Compound & Space group & Case & Functional & Remark & Substitutional energy [eV] \\
\hline
SnGe6Si3 & Cm & As substituting for Si (site 1 of 3), 1 in 9 & PBE & doubtful: it includes the strain energy of another functional's geometry & 0.43 \\
HfTiSe$_{2}$Te$_{2}$ & No. 6 & Sb dopant on a Te site (Sb$_{\mathrm{Te}}$) (next to 1 Hf and 2 Ti), 1 in 8 & rev-vdW-DF2 & - & 1.11 \\
alpha-quartz beryllium fluoride & No. 152 & Ga dopant on a Be site (Ga$_{\mathrm{Be}}$), 1 in 9 & PBE & doubtful & 4.38 \\
tetragonal perovskite strontium hafnate & - & Pb dopant on a Sr site (Pb$_{\mathrm{Sr}}$), 1 in 8 & r2SCAN & - & 4.47 \\
Pb$_{3}$S$_{2}$Se & No. 2 & P dopant on a S site (P$_{\mathrm{S}}$) (site 3 of 3), 1 in 12 & PBE & doubtful: it includes the strain energy of another functional's geometry & 1.70 \\
Hg6Si2O7 & C2/m & Ge substituting for Si, 1 in 4 & SevenNet-0 (machine-learned potential) & - & 3.35 \\
Sb2STe2 & P1 & Ge substituting for Sb (site 4 of 6), 1 in 12 & MACE-MPA-0+D3(BJ) (machine-learned potential) & - & 0.02 \\
LaAu & Cmcm & Li substituting for Au, under -0.5% of biaxial strain in the (001) plane, 1 in 12 & PBEsol & - & 1.83 \\
NbReSi & No. 157 & Ge dopant on a Si site (Ge$_{\mathrm{Si}}$) (6-fold site), 1 in 9 & PBEsol & doubtful: it includes the strain energy of another functional's geometry & 1.15 \\
ordered CdSe$_{0.75}$S$_{0.25}$ & No. 215 & Al dopant on a Cd site (Al$_{\mathrm{Cd}}$), 1 in 16 & r2SCAN & doubtful & 0.15 \\
B$_{3}$P$_{2}$As & No. 44 & Te dopant on an As site (Te$_{\mathrm{As}}$), 1 in 5 & r2SCAN & doubtful & 2.82 \\
Zr$_{8}$C$_{3}$N$_{5}$ & No. 8 & Si dopant on a C site (Si$_{\mathrm{C}}$) (site 2 of 3), 1 in 9 & r2SCAN & - & 3.64 \\
willemite-II silicon nitride & - & Bi dopant on a Si site (Bi$_{\mathrm{Si}}$), 1 in 12 & MACE-MPA-0 (machine-learned potential) & - & 6.06 \\
LaPt2Si2 & Cmme & In substituting for Si (5-fold site), 1 in 12 & rev-vdW-DF2 & doubtful: it includes the strain energy of another functional's geometry & 0.80 \\
LuOs$_{3}$B$_{2}$ & No. 191 & Ru dopant on an Os site (Ru$_{\mathrm{Os}}$), 1 in 18 & r2SCAN & - & -0.32 \\
MoNbTe$_{4}$ & No. 187 & Fe dopant on a Mo site (Fe$_{\mathrm{Mo}}$), 1 in 4 & rVV10 & - & 1.21 \\